Calculated properties

Formula & Symmetry & System & Functional & Remark & Result \\
\hline
GaPt$_2$Pu$_2$ & P4/mbm, #127 & - & PET-OMat-S (machine-learned potential) & not the ground state & mean atomic volume 21.6 Å³/atom \\
B7N4P3 & I-4m2 & +3% uniaxial strain along [100], other dimensions held & r2SCAN meta-GGA & - & calculated lowest direct band-gap energy E$_{dir}$ 0.915 eV \\
La2Y2PtCu3 & Pmm2 & Pmm2 order with 75% unlike pairs & HSE06 hybrid DFT & - & calculated band gap 0.00 eV \\
YLuAsSb & R3m, #160 & - & MACE-MPA-0 (machine-learned potential) & - & bulk modulus 69 GPa \\